1. fluorite-type Sn₂Pt (space group Fm-3m, #225), Ca_Pt, 1 in every 8 substituted: r2SCAN+D3(BJ)-ATM density of states within about 0.4 eV of the Fermi energy 0.363 states/eV per atom
2. ZrPtSe2Te2 (space group P3m1), neutral Zr vacancy (next to 3 Se and 3 Te), 36-atom cell: r2SCAN+rVV10 density of states within about 0.4 eV of the Fermi energy 0.297 states/eV per atom
3. orthorhombic Bi₂Sb₂SeTe₅ (space group Imm2, #44): PBEsol density of states within about 0.4 eV of the Fermi energy 0.594 states/eV per atom
4. Fe2Ni7 (space group P-31m), Mn substituting for Ni (next to 6 Fe and 6 Ni), 1 in 21: HSEsol (remark: doubtful: the cells may be in different spin or electronic states, so their differences needn't come from the stated change) density of states within about 0.4 eV of the Fermi energy 0.286 states/eV per atom, near-E_F spin polarization -38.11 %, net μ_spin per cell 40.07 μB, largest single-site spin moment (m_max) 3.852 μB
5. Zr2V3Ir (space group R-3m), Ta substituting for V, 1 in 12: r2SCAN density of states within about 0.4 eV of the Fermi energy 0.758 states/eV per atom
6. cubic Fe₁₁Si₅ (space group Pm-3m, #221), Sb_Si (site 2 of 3), 1 in every 10 substituted: PBEsol+SOC density of states within about 0.4 eV of the Fermi energy 0.820 states/eV per atom, net μ_spin per cell 25.79 μB, largest single-site spin moment (m_max) 2.582 μB, largest orbital moment magnitude on any atom 0.050 μB
7. TiNb2WAl12 (space group Cmm2), neutral Al vacancy (next to 8 Al, 3 Nb and 1 W), 48-atom cell: r2SCAN density of states within about 0.4 eV of the Fermi energy 0.264 states/eV per atom
8. tetragonal Al₂Pt₂FeMnTi₂ (space group P-4m2, #115), neutral Al_Ti, 32-atom simulation cell: HSE06 density of states within about 0.4 eV of the Fermi energy 0.229 states/eV per atom, near-E_F spin polarization 2.86 %, net μ_spin per cell 3.18 μB, largest single-site spin moment (m_max) 1.946 μB
9. tetragonal TiZr₄HfSi₄ (space group P4/m, #83), neutral Ti_Zr, 30-atom simulation cell: r2SCAN density of states within about 0.4 eV of the Fermi energy 0.753 states/eV per atom
10. orthorhombic CuLa₃ (space group Pnma, #62), Co_Cu, x_Co = 12.5%: HISS density of states within about 0.4 eV of the Fermi energy 0.950 states/eV per atom
11. VAu6Ag (space group P4/mmm), neutral Au-on-V antisite, 32-atom cell: HSE06 (remark: doubtful: the cells may be in different spin or electronic states, so their differences needn't come from the stated change) density of states within about 0.4 eV of the Fermi energy 0.291 states/eV per atom, largest single-site spin moment (m_max) 2.646 μB
12. Mo5RuAgAl (space group Pmm2), neutral O interstitial, 32-atom cell: LDA density of states within about 0.4 eV of the Fermi energy 0.588 states/eV per atom